DFT results

Experiment gives BaCu2S2 (phase not stated) a band gap of 2.3 eV.
Q: What does HSE give for ThCr2Si2-type BaCu₂S₂?
A: The theoretical band gap is 1.45 eV.

Q: What does DD-r2SCANH with spin-orbit coupling give for Pb₂InTaO₆ (lead indium tantalate) (R3)?
A: The theoretical band gap is 4.25 eV.

Task: estimate the HSE result for TaTlP₂ (I4/mcm).
Answer: theoretical band gap 0.00 eV

Q: What does HSE give for CuCdTeI (P3m1)?
A: The theoretical band gap is 1.93 eV.

Q: What does HSE give for KReP2 (P63/mmc)?
A: The theoretical band gap is 1.09 eV.

Q: What does r²SCAN give for SrCd₄ (I4/mmm)?
A: The theoretical band gap is 0.00 eV.

Task: estimate the r2SCAN+rVV10 result for AuTlPo (Pmma).
Answer: theoretical band gap 0.00 eV

In experiments on Bi4Ti3O12 (phase not stated), the band gap is 3.2 eV.
Q: What does G0W0 with spin-orbit coupling give for Bi4Ti3O12 (R3)?
A: The theoretical band gap is 3.93 eV.

Q: What does GGA-PBE give for CePdZnIn (F4̄3m)?
A: The theoretical band gap is 0.00 eV.

Experimentally, CsGeI3 (R3m) has a band gap of 1.53 eV.
Task: estimate the HSE result for CsGeI3 (R3m).
Answer: theoretical band gap 1.09 eV

Task: estimate the HSE result for SrCO₃ (strontium carbonate) (Ama2).
Answer: theoretical band gap 6.48 eV

Q: What does r²SCAN give for Y2RhGeH3 (Amm2)?
A: The theoretical band gap is 0.00 eV.

Task: estimate the DD-RSH-CAM result for KSmTe2 (R-3m) (remark: 4f levels left out).
Answer: theoretical band gap 2.23 eV

Task: estimate the GGA-PBEsol result for Y₂ZnH₂ (I4/mmm).
Answer: theoretical band gap 0.00 eV

As measured, Li2ZnSiS4 (orthorhombic) has a band gap of 3.9 eV.
Q: What does G0W0 with spin-orbit coupling give for Li₂ZnSiS₄ (Pmn2₁)?
A: The theoretical band gap is 4.88 eV.

Q: What does HSE give for Li8PbO6 (R-3)?
A: The theoretical band gap is 4.25 eV.